DFT results

substitutional N at the Pt site 4.0 Å below the Si-terminated PtSi(011) surface, axes b < a < c, N relaxes off the site; rev-vdW-DF2; height of N relative to the top atomic plane of the clean surface: -4.58 Å; N offset from the lattice site: 1.15 Å; nearest N–Si separation: 1.73 Å; Bader charge on N: -2.17 e; maximum host-atom displacement: 0.40 Å
reaction Al(N(CH3)2)(Me-amd)* → Al(N(CH3)2)* + Me-amd* on Al-terminated RuAl(100), Me-amd: N,N'-dimethylacetamidinate; optB88-vdW//rev-vdW-DF2 (remark: the same calculation in rev-vdW-DF2 missed its lab check); intrinsic activation energy of the surface step, from the adsorbed reactant: 0.32 eV
reactant complex of the gas-phase reaction Al(CH3CH(CH3)O)(CH3)2 + Si(OH)(OSiH3)3 → Al(OSi(OSiH3)3)(CH3)2 + CH3CH(CH3)OH, singlet; second reactant: a molecular model of a lone silanol; surface modeled: silica; PBE0-D3(BJ)//ωB97X-D3(BJ) (remark: not checked against measurements); enthalpy change from the free reactants at 298 K: -96.4 kJ mol⁻¹
dissociation step *Ru(OH)F4 → *RuF4 + *OH on the (0001) facet of Ru; harmonic transition-state theory on RPBE//rev-vdW-DF2; log10 k$_{fwd}$ (s⁻¹) at 200 °C: 8.6; log10 k$_{fwd}$ (s⁻¹) at 300 °C: 9.4; log10 k$_{fwd}$ (s⁻¹) at 400 °C: 10.0; log10(k$_{rev}$/s⁻¹) at 300 °C, per site at unit coverages: 8.4
aqueous [Cu(C$_2$O$_4$)(OH)(H$_2$O)$_2$]⁻ ion, square pyramidal, doublet, ligand bound by 2 carboxyl O; ligand, in any protonation state: oxalate; B3LYP-D4/C-PCM with no outer waters; O–H bond length of the H with the most positive partial charge: 0.972 Å; zero-point vibrational energy: 227.7 kJ mol⁻¹; coordination number of copper: 5
MoO$_2$ adsorbed on the Si-terminated (112) surface of tetragonal MoSi$_2$; detailed balance with unit sticking on optB88-vdW//rev-vdW-DF2 (remark: the same calculation in rev-vdW-DF2 missed its lab check on binding energies); log10 k$_{des}$ (s⁻¹) at 200 °C: -44.2; log10 k$_{des}$ (s⁻¹) at 300 °C: -33.3; log10 k$_{des}$ (s⁻¹) at 400 °C: -25.7
(O$_2$)_i in a-InGaO (In:Ga = 1:1), charge -1, as a superoxide ion, with O bonded to Ga at 2.31 Å, In at 2.43 Å, and O bonded to Ga at 2.13 Å, In at 2.27 Å; r²SCAN (remark: a learned potential made the glass); interatomic distance in the O–O bond: 1.321 Å; highest harmonic vibrational frequency of the defect atoms (host fixed): 1163 cm⁻¹; average Bader charge of those O atoms: -0.42 e
PSG with a cation fraction P/(P + Si) of 1/9 (model Si$_{32}$P$_4$O$_{74}$), reaction Si-O + HCl → Si-Cl + H-O of one molecule with one Si-O bond, at one 1.63 Å bond picked for a low product, with the attacked Si bonded to 4 O, and the leaving O to 2 Si at an angle of 137° to the bond; r2SCAN+rVV10 (remark: the glass is a bond-switching model; the starting state may be no true minimum); ZPE correction to the energy of the reactant complex (relative to the isolated molecule and pristine glass): 0.03 eV
ZrO$_2$:Mg (Pca2₁, 3.12% cation-site substitution, 1.56% of O sites vacant for charge balance), clamped to the polar phase's (111) plane at -1% biaxial strain, in its own lowest orientation, one quasi-random Zr31MgO63 cell; r2SCAN+rVV10 (remark: not checked against measurements); pseudocubic lattice parameter, shortest axis: 5.047 Å; intermediate pseudocubic lattice parameter: 5.075 Å; pseudocubic long-axis length: 5.240 Å
Pca2₁ HfO$_2$ with Al on 3.12% and Nb on 3.12% of the cation sites, stress-free, one quasi-random Hf30AlNbO64 cell, single domain, axis 1 the long one and 3 along the polarization as counted from fluorite; HSE (remark: not checked against measurements); elastic stiffness constant C$_{44}$: 94 GPa; elastic stiffness constant C$_{55}$: 83 GPa; elastic stiffness constant C$_{66}$: 126 GPa
W in place of one Ni atom 1.7 Å below the Ni/Si-terminated NiSi(111) surface, axes b < a < c; rev-vdW-DF2; height of W relative to the top atomic plane of the clean surface: -1.54 Å; W offset from the lattice site: 0.19 Å; nearest W–Si separation: 2.42 Å; nearest W–Ni separation: 2.67 Å; Bader charge on W: -0.01 e; maximum host-atom displacement: 0.32 Å
polar o-phase (Pca21) HfO$_2$ (001) film with 4 layers of metal ions and vacuum on both sides, polar axis c, with 2 H2O taken up on each face per 26 Å² cell; r2SCAN+rVV10 (remark: not checked against measurements; it may have no barrier to the lower form; sensitive to the arrangement of H; only metastable; the k-mesh can miss a band edge); EA (bulk band edge, positive polar face): -0.43 eV; EA (bulk band edge, negative polar face): 0.29 eV
OH-terminated amorphous SiO$_2$ (4.1 OH nm⁻²), reaction O-[C3H9Si]* + HfI4 → O-HfI3* + [C3H9Si]I at a full inhibitor layer of (dimethylamino)trimethylsilane (bound by SiMe3(NMe2) + H* → SiC3H9* + C2H7N; 2.8 per nm²), 1.45 nm² cell, gas at 10 Pa; transition-state theory on ωB97M-V//r2SCAN+rVV10 (remark: not checked against measurements; one patch of a glass that a learned potential made; the slab has a lower form; with estimated vibrations); log10 of the net turnover frequency in s⁻¹ at 150 °C, neglecting competing reactions: -15.0; log10 of the net turnover frequency in s⁻¹ at 250 °C, neglecting competing reactions: -12.4; log10 of the net turnover frequency in s⁻¹ at 350 °C, neglecting competing reactions: -10.6
sulfur substituting for aluminum at the Σ5 (310)[001] symmetric tilt grain boundary in θ-CuAl$_2$, substituting for Al 2.2 Å from the boundary plane, one solute atom per 0.91 nm²; r²SCAN (remark: not checked against measurements; the solute relaxes over 1 Å off that site); segregation energy relative to a substitutional site in bulk CuAl$_2$ (negative = favorable segregation): 0.02 eV
amorphous InGaZnO4 of low density (5.53 g/cm³), 11 O atoms (those within 4 Å of the defect) at an O vacancy (charge +2; the missing O was bonded to 3 In; nearest metals In at 2.3 Å, In at 2.4 Å, In at 3.0 Å, Ga at 3.5 Å and In at 3.6 Å); r²SCAN (remark: not checked against measurements; a learned potential made the glass; includes a lasting rearrangement of the glass; without the cell's charged background, about 0.2 eV higher per unit of positive charge); average initial-state O 1s BE shift vs. the same atoms in the defect-free cell: 0.24 eV
the gas-phase reaction CuI → Cu + I; a collision-limit estimate on PBE0-D3(BJ) (remark: not checked against measurements); upper limit of log10 k∞ (k∞ in s⁻¹) at 200 °C: -14.9; upper limit of log10 k∞ (k∞ in s⁻¹) at 300 °C: -9.8; upper limit of log10 k∞ (k∞ in s⁻¹) at 400 °C: -6.2
loss of Br⁻ from SeBr$_2$ on gas-phase electron attachment to leave neutral SeBr; PBE0-D3(BJ)//ωB97X-D3(BJ) (remark: not checked against measurements); thermochemical threshold E$_{th}$(0 K): -1.21 eV
AlNTi$_2$ in P6$_3$/mmc, Si$_{\mathrm{i}}$ defect; RPBE on r2SCAN geometries (remark: not checked against measurements); Si defect formation energy (reference: elemental bulk Si): 1.43 eV
tmeda adsorbed on Si-terminated NiSi2(111), tmeda: tetramethylethylenediamine; rev-vdW-DF2; d$_{min}$(N–Si), adsorbate N to surface Si: 2.14 Å; maximum C–N bond distance in the adsorbate: 1.50 Å; d(C–C) in the adsorbate: 1.53 Å
alpha-Al2O3 in R-3c, interstitial H next to interstitial H, charge +2, C1 symmetry, local vibrational mode: the 3rd highest of 6, a bend or wag of H across its bond to O; r²SCAN; kinetic energy distribution (KED) fraction for one of the two H atoms in the defect: 0.86; mode kinetic energy fraction on the second of the defect's two H atoms: 0.09; modal KE fraction (O neighbour, 0.99 Å from defect H): 0.03; angle between the c axis and the displacement of one of the two H atoms in the defect: 56 °
biaxially strained (−1.5%) clean Si(001)-(2×1), reaction N (adatom) + Si (top layer) → N (top layer) + Si (adatom) (incorporation of an adatom), 2.29 nm² cell; r2SCAN+rVV10; average bond length between the N adatom and the host atoms: 1.65 Å; ⟨r⟩ of the N–host bonds with N embedded in the topmost layer: 1.80 Å
gaseous tris(cyclopentadienyl)yttrium (YCp3), Y atom (bonded to 15 C), isolated molecule; PBEsol ΔSCF on r2SCAN+rVV10 geometries (remark: its lab check passed, but lacked some of these elements; its calibration, in a metal, may not carry over; less sure for a transition metal in a compound); binding energy E$_b$ of the yttrium 3d5/2 level with respect to the vacuum level on a scale anchored to one measured peak: 162.54 eV
model native oxide of Cu: Cu$_2$O(100), bridging OH coverage 5.6 per nm², aniline adsorbed, 1.43 nm² cell; transition-state theory on optB88-vdW//r2SCAN+rVV10 (remark: not checked against measurements); Arrhenius activation energy of molecular desorption at 250 °C: 0.80 eV; log10 of the first-order rate constant for molecular desorption in s⁻¹ at 150 °C: 7.9; log10 of the first-order rate constant for molecular desorption in s⁻¹ at 250 °C: 9.7; log10 of the first-order rate constant for molecular desorption in s⁻¹ at 350 °C: 10.9; log10 of the first-order rate constant for molecular desorption in s⁻¹ at 450 °C: 11.8
gas-phase reaction ZrCl4(OMe2) → ZrCl4 + Me2O; ωB97M(2)//PBE0-D3(BJ) (remark: not checked against measurements); bond dissociation enthalpy (BDE) at 298 K: 74.3 kJ mol⁻¹
I⁺ + F + 2e⁻ channel of gas-phase IF electron ionization; ωB97M-V//ωB97X-D3(BJ) (remark: not checked against measurements); thermochemical threshold E$_{th}$(0 K): 12.98 eV
O-precovered Mo(110) (θ = 0.5 ML, threefold hollows, 2×1 structure), full inhibitor layer of (dimethylamino)trimethylsilane (bound by SiMe3(NMe2) → SiC3H9* + C2H6N*), 1.82 nm² cell, 1.1 molecules per nm²; r2SCAN+rVV10 (remark: sensitive to the site); work function φ: 3.79 eV
zinc blende CdS in F-43m, Er$_{\mathrm{Cd}}$ defect, with the pure elements as reservoirs; rev-vdW-DF2 with HSE06 band edges (remark: the guest's 4f shell is frozen; not checked against measurements); E$_{form}$ (E$_F$ at midgap): -3.09 eV; ground-state defect charge for E$_F$ − E$_V$ = E$_g$/2: 1 e
second intermediate in the aqueous cleavage of the Si-Si bond of SiF2-Si on an edge of a ten-atom cage cut from silicon and capped with H, as on a (100) face (a cluster model of silicon) by water, 3 further explicit waters, in pure water, associative path; at this point: with the bond broken and a new group on the center; B3LYP-D4/C-PCM; Si-Si bond distance (bond to the leaving group): 4.218 Å; Si–O bond distance (new bond): 1.626 Å; angle between the newly formed bond and the leaving-group bond: 40 °
a single Rh adatom on Rh(111) with Mn in a quarter of its top layer; RPBE (remark: the same calculation in r2SCAN+rVV10 missed its lab check on metal adatoms; the added element's arrangement is assumed); adsorption energy relative to the free atom (negative = bound): -3.757 eV
the reaction Al(CH3)3Cl* → Al(CH3)2Cl* + CH3* on Cu(111); r2SCAN+rVV10//rev-vdW-DF2 (remark: the same calculation in rev-vdW-DF2 missed its lab check); intrinsic activation energy of the surface step, from the adsorbed reactant: 0.38 eV
a regular In-O bond near the interface of amorphous Al2O3 on amorphous InGaZnO4, 3.3 Å into the amorphous InGaZnO4 from interface 2, total charge 0, reaction: In-O + HF → In-F + H-O; r²SCAN (remark: one path at one site in one model; more than one step, with one saddle converged; not checked against measurements); reverse reaction barrier: 0.74 eV
lutetium-doped wurtzite GaN (8.33% of cation sites), (0001) film at -3% biaxial strain, one quasi-random Ga44Lu4N48 cell; LDA (remark: the same calculation in r2SCAN+rVV10 missed its lab check); ion-clamped dielectric constant perpendicular to c: 5.67; extraordinary component of the high-frequency dielectric tensor, E ∥ c: 6.05